DFT results

| compound | space group | functional | remark | energy of mixing from Na3BrI2 and Li3BrI2 in the I4/mmm structure [meV/atom] |
|---|---|---|---|---|
| NaLi5Br2I4 | Cmmm, No. 65 | DFT-PBEsol | doubtful: the cell and its end members may not have kept one structure | 3.969 |